Computed values

amorphous InGaZnO4 (cooled at 3 K/ps), O atom (bonded to 1 In, 1 Ga and 1 Zn at 1.88 to 2.11 Å), defect-free, quenched sample 5 by r²SCAN (remark: such values missed their lab check; a learned potential made the glass) -> ¹⁷O C_Q 3.47 MHz, ηQ 0.56